Formula; Case; Method; ⁶⁹Ga nuclear quadrupole coupling eQV_zz/h [MHz]; ∫(ρ↑ − ρ↓) dV over the atom's Voronoi cell [electrons]
gallium(III) nitride; beryllium–vacancy complex (BeGa–VGa), charge -2, spin 1, about C1 symmetry, nucleus: Ga with 4 N at 1.92 to 1.99 Å, 3.74 Å from the atom with the most spin; PBEsol on HSE06 geometries; 20.2; -0.002